DFT results

an isolated pair of neutral Sb and Os atoms, lowest electronic state found, spin-unrestricted by scalar-relativistic r2SCAN → expectation value of S² (0.9 Å apart) 0.76, expectation value of S² (1 Å apart) 0.76, expectation value of S² (1.1 Å apart) 0.76, expectation value of S² (1.2 Å apart) 0.76, expectation value of S² (1.3 Å apart) 0.75, expectation value of S² (1.4 Å apart) 0.76
wurtzite aluminum nitride, phosphorus replacing nitrogen, charge +1, spin 1/2, about C3v symmetry, nucleus: P with 4 Al at 2.22 to 2.42 Å, part of the defect and with the most spin by DFT-HSE06 → net spin on the atom (in its Voronoi cell) 0.516 electrons, net s spin on the atom (in its PAW sphere) 0.007 electrons, net p spin on the atom (in its PAW sphere) 0.315 electrons, net d spin on the atom (in its PAW sphere) 0.002 electrons
free pair of neutral beryllium and thallium atoms, lowest electronic state found, relative to the separate atoms by scalar-relativistic PBE0 (remark: not checked against measurements; lacks spin-orbit coupling, which matters here) → interaction energy (1.3 Å apart) 14.84 eV, interaction energy (1.4 Å apart) 10.02 eV, interaction energy (1.5 Å apart) 6.727 eV, interaction energy (1.6 Å apart) 4.477 eV, interaction energy (1.8 Å apart) 1.885 eV, interaction energy (2 Å apart) 0.392 eV
the reaction SiClI* → SiI* + Cl* on Si-terminated ZrSi2(021) (axes c < a < b) by r2SCAN+rVV10//rev-vdW-DF2 (remark: not checked against measurements) → reaction energy (each species adsorbed separately) -0.94 eV
free-standing θ-Al$_2$O$_3$(001) slab (C2/m) with 7 cation layers, indexed on a 11.8 × 2.9 × 5.6 Å cell, bare by one-shot HSE06 on r2SCAN+rVV10 orbitals and geometries (remark: not checked against measurements; the k-mesh can miss a band edge) → ionisation energy (face with the higher vacuum level) 9.48 eV, ionisation energy (face with the lower vacuum level) 7.71 eV, electron affinity (face with the higher vacuum level) 4.79 eV, electron affinity (face with the lower vacuum level) 3.02 eV, calculated band gap (counting any surface states) 4.7 eV
gaseous WBr2 by ωB97M-V//PBE0-D3(BJ) (remark: a ground state's spin is unsure) → energy of the triplet relative to the quintet 19.4 kJ/mol, energy of the broken-symmetry singlet relative to the quintet 53.6 kJ/mol
the reaction Ni(CH3C(CH2)CH3)(tmeda)Cl* → Ni(tmeda)Cl* + CH3C(CH2)CH3* on Al/Ni-terminated NiAl(110), tmeda: tetramethylethylenediamine by r2SCAN+rVV10//rev-vdW-DF2 (remark: this method puts whole depositions too far uphill) → reaction energy (each species adsorbed separately) -0.77 eV
bare Nb(110), etch step CH3Cl(g) → CH3 (on 3 Nb) + Cl (on 3 Nb) (CH3Cl breaking its C-Cl bond), 1.23 nm² cell by RPBE//r2SCAN+rVV10 (remark: not checked against measurements; a structure isn't fully relaxed) → activation barrier (from the adsorbed state) 0.11 eV, transition-state energy (relative to the separated reactants) 0.03 eV, reverse barrier 2.80 eV
a-AlOF, reaction AlH2* + F* → Al vacancy + AlH2F(g) at a top Al atom (originally bonded to 4 F and 2 O), in a rebuilt form of the surface, 1.39 nm² cell by HSE06-D3(BJ)//r2SCAN+rVV10 (remark: not checked against measurements; a state may be metastable; one site of one small amorphous model) → desorption energy of the etch product 4.62 eV
θ-TaN(0001), with a full layer of NH in the places of the next N, reaction N-H* + HfCl4 → N-HfCl3* + HCl, 0.89 nm² cell by r2SCAN+rVV10 (remark: its electronic state is in doubt) → Bader charge of the reacting N atom at the transition state -1.60 e, Bader charge of the reacting H atom at the transition state 0.41 e, Bader charge of the reacting Hf atom at the transition state 2.49 e, Bader charge of the reacting Cl atom at the transition state -0.54 e
cubic Al$_2$Ca (Fd$\bar{3}$m), aluminum interstitial by PBEsol + dilute-defect thermodynamics (remark: not checked against measurements; a host atom left its site as it relaxed) → effective formation energy at low temperature (stoichiometric crystal) 2.99 eV
ZrCp(NMe2)3 adsorbed on amorphous HfO2 with 6.7 OH per nm², coverage 0.84 per nm², intact by r2SCAN+rVV10 (remark: one small patch, and a learned potential made the glass; a bond of the surface opens) → net Bader charge on the adsorbate 0.03 e, vacuum level shift on adsorption -0.13 eV